Computed values

rev-vdW-DF2 predicts that SiH4 adsorbed on Si-terminated PtSi(011) (axes b < a < c) precovered with 4.4 PF3 per nm² (slab cell with a surface area of 1.58 nm²) (remark: the layer rearranges into a lower form than its reference; the search may have missed a lower arrangement of the layer) has a q_Bader(ads) of 0.03 e, a Δφ on adsorption of 0.00 eV and a highest adsorbate normal-mode frequency (harmonic approximation) of 2197 1/cm.

rev-vdW-DF2 predicts that HCOOH adsorbed on a (111) iridium surface already carrying 3.1 acetylacetonate groups per square nanometer (1.61 nm² cell, acac: acetylacetonate) (remark: the layer rearranges into a lower form than its reference; the layer has a lower arrangement that the search missed; the search may have missed a lower arrangement of the layer) has a q_Bader(ads) of -0.06 e, a Δφ on adsorption of 0.17 eV and a highest adsorbate normal-mode frequency (harmonic approximation) of 2904 1/cm.

rev-vdW-DF2 gives CHCHCHCHCHC adsorbed on the Pt(111) surface a q_Bader(ads) of -0.18 e, an adsorption-induced work function change at a coverage of one adsorbate per 1.29 nm² of -0.98 eV and a highest adsorbate normal-mode frequency (harmonic approximation) of 3029 1/cm.

rev-vdW-DF2 gives RhCl₃ on NH/Rh(111) at a precoverage of 7.9 NH/nm² (slab cell with a surface area of 1.01 nm²) a q_Bader(ads) of -0.76 e, a Δφ on adsorption of 2.34 eV and a highest adsorbate normal-mode frequency (harmonic approximation) of 302 1/cm.

rev-vdW-DF2 gives AlCl₃ adsorbed on the mixed aluminum/nickel-terminated (110) face of NiAl already covered with 3.2 CH₂CHCH₂ species per square nanometer (slab cell with a surface area of 0.94 nm²) a q_Bader(ads) of -0.22 e, a Δφ on adsorption of 1.08 eV and a highest adsorbate normal-mode frequency (harmonic approximation) of 432 1/cm.

rev-vdW-DF2 gives RuCp2 adsorbed on Ru(10-15) precovered with 1.8 (Cp) per nm² (slab cell with a surface area of 1.69 nm²) (remark: an adsorbate's ring lies on the surface, and has nearly left its metal) a q_Bader(ads) of -0.71 e and a Δφ on adsorption of -0.26 eV.

rev-vdW-DF2 predicts that atomic I adsorbed on Si-terminated CoSi2(111) precovered with 3.4 acac per nm² (1.49 nm² cell, acac: acetylacetonate) (remark: the surface itself rearranges; the layer has a lower arrangement that the search missed) has a q_Bader(ads) of -0.49 e, a Δφ on adsorption of -0.13 eV and a highest adsorbate normal-mode frequency (harmonic approximation) of 87 1/cm.

r2SCAN+rVV10 gives Zr(NEtMe)4 adsorbed on hydroxylated rutile SnO2(110), with 4.7 terminal OH and 4.7 bridging OH per nm² (coverage 0.58 per nm², intact) (remark: the gap nearly closes, so it's sensitive to the cell and method; at best metastable, as a reacted form is lower in r2SCAN+rVV10) a total Bader charge summed over the adsorbate atoms, net of nuclear charge of 0.63 e, a vacuum-level change caused by the adsorbate of -1.40 eV and an adsorbate spin magnetic moment from Hirshfeld partitioning (absolute value) of 0.62 μB.

rev-vdW-DF2 predicts that CH₃CH₂CH₂CH₂ adsorbed on the Al-terminated Ni₂Al₃(10-11) surface has a q_Bader(ads) of -0.78 e, an adsorption-induced work function change at a coverage of one adsorbate per 1.21 nm² of -0.13 eV and a highest adsorbate normal-mode frequency (harmonic approximation) of 3003 1/cm.

rev-vdW-DF2 gives Al(C2H5)(MeCp) adsorbed on Al-terminated D023-ZrAl3(110) (remark: some starts fell apart, so it may be short-lived) a q_Bader(ads) of -0.48 e, an adsorption-induced work function change at a coverage of one adsorbate per 1.47 nm² of -0.39 eV and a highest adsorbate normal-mode frequency (harmonic approximation) of 3137 1/cm.

rev-vdW-DF2 gives CHOH on CH₂CHCH₂/Mo(321) at a precoverage of 2.7 CH₂CHCH₂/nm² (slab cell with a surface area of 1.11 nm²) a q_Bader(ads) of -0.83 e, a Δφ on adsorption of 0.13 eV and a highest adsorbate normal-mode frequency (harmonic approximation) of 3118 1/cm.

rev-vdW-DF2 predicts that adsorbed SiH₃SiH₂ on the Si-terminated (111) surface of NiSi₂ at a preadsorbed Si coverage of 15.6 atoms nm⁻² (slab cell with a surface area of 1.15 nm²) (remark: the surface itself rearranges; the layer rearranges into a lower form than its reference) has a q_Bader(ads) of 0.11 e, a Δφ on adsorption of -0.40 eV and a highest adsorbate normal-mode frequency (harmonic approximation) of 2156 1/cm.

rev-vdW-DF2 predicts that SiF₂I(ads) on the mixed Mo–Si termination of tetragonal MoSi₂(110) has a q_Bader(ads) of -0.42 e, an adsorption-induced work function change at a coverage of one adsorbate per 1.25 nm² of 0.62 eV and a highest adsorbate normal-mode frequency (harmonic approximation) of 833 1/cm.

r2SCAN+rVV10 predicts that adsorbed ethanol on the bare (110) surface of niobium (undissociated, 0.81 molecules/nm²) (remark: at best metastable, as a reacted form is lower in r2SCAN+rVV10) has a total Bader charge summed over the adsorbate atoms, net of nuclear charge of -0.09 e and a ΔΦ of -0.85 eV.

rev-vdW-DF2 predicts that a SiFI₂ surface species on NiSi(010) with Ni and Si in the outermost layer (axis lengths b < a < c) has a q_Bader(ads) of -0.20 e, an adsorption-induced work function change at a coverage of one adsorbate per 1.16 nm² of -0.13 eV and a highest adsorbate normal-mode frequency (harmonic approximation) of 824 1/cm.

r2SCAN+rVV10 predicts that pyridine adsorbed on GaN(0001), with H on three in four of the top Ga atoms (coverage 0.95 per nm², intact) (remark: the slab has an unscreened polarization field; at best metastable, as a reacted form is lower in r2SCAN+rVV10; a bond of the surface opens) has a total Bader charge summed over the adsorbate atoms, net of nuclear charge of 0.12 e and a vacuum-level change caused by the adsorbate of -1.71 eV.

rev-vdW-DF2 predicts that atomic F adsorbed on Ru/Si-terminated CsCl-type RuSi(110) precovered with 14.4 Ru per nm² (slab cell with a surface area of 0.97 nm²) (remark: the surface itself rearranges; the program warned about an electronic state) has a q_Bader(ads) of -0.65 e, a Δφ on adsorption of 0.13 eV and a highest adsorbate normal-mode frequency (harmonic approximation) of 305 1/cm.

rev-vdW-DF2 gives the AlCl adsorbate on the RhAl(110) slab with mixed Al–Rh termination and a pre-existing Cl adlayer of 5.9 atoms/nm² (slab cell with a surface area of 1.01 nm²) (remark: an adsorbed state may be short-lived) a q_Bader(ads) of 0.96 e, a Δφ on adsorption of 0.09 eV and a highest adsorbate normal-mode frequency (harmonic approximation) of 562 1/cm.

rev-vdW-DF2 gives adsorbed SiH₃SiHSiH₃ on the silicon-terminated (210) surface of TiSi (indexed with b < c < a) (remark: an adsorbate has partly split) a q_Bader(ads) of -1.02 e and an adsorption-induced work function change at a coverage of one adsorbate per 0.97 nm² of 0.23 eV.

rev-vdW-DF2 predicts that the CH₃ adsorbate on the IrAl(110) slab with mixed Al–Ir termination and a pre-existing Al adlayer of 3.9 atoms/nm² (slab cell with a surface area of 1.02 nm²) has a q_Bader(ads) of -0.72 e, a Δφ on adsorption of 0.00 eV and a highest adsorbate normal-mode frequency (harmonic approximation) of 3014 1/cm.

rev-vdW-DF2 predicts that SiH2CH3 adsorbed on Si-terminated NbSi2(10-12) precovered with 6.5 Br per nm² (1.53 nm² cell) (remark: the surface itself rearranges) has a q_Bader(ads) of -0.20 e, a Δφ on adsorption of -0.03 eV and a highest adsorbate normal-mode frequency (harmonic approximation) of 3061 1/cm.

r2SCAN+rVV10 gives Mo(CO)6 adsorbed on chlorinated monoclinic HfO2(-111), with 2.3 terminal Cl and 6.9 bridging Cl per nm² (coverage 0.76 per nm², intact) a total Bader charge summed over the adsorbate atoms, net of nuclear charge of -0.02 e and a vacuum-level change caused by the adsorbate of -0.06 eV.

rev-vdW-DF2 gives Ni(CO)4 adsorbed on Ni-terminated δ-Ni2Si(100) (axes b < a < c) precovered with 3.8 CO per nm² (1.05 nm² cell) (remark: the layer rearranges into a higher form than its reference, and a lower one may exist; it may split as it lands) a q_Bader(ads) of -0.33 e, a Δφ on adsorption of 0.13 eV and a highest adsorbate normal-mode frequency (harmonic approximation) of 2059 1/cm.

r2SCAN+rVV10 gives aniline adsorbed on α-quartz SiO2(0001) with 9.7 F per nm² (undissociated, 0.70 molecules/nm²) a total Bader charge summed over the adsorbate atoms, net of nuclear charge of 0.09 e and a vacuum-level change caused by the adsorbate of -0.88 eV.